1. B on Si's site near the interface of nitrided SiO2 on the polar faces of 4H-SiC, 3.7 Å into 4H-SiC from interface 1, Si face (0001) of 4H-SiC against nitrided SiO2: DFT-r2SCAN (remark: one site in one model; shallow levels aren't counted) favored charge state with the Fermi energy at the 4H-SiC VBM 0.00 e, stable charge state at the CBM of 4H-SiC -1 e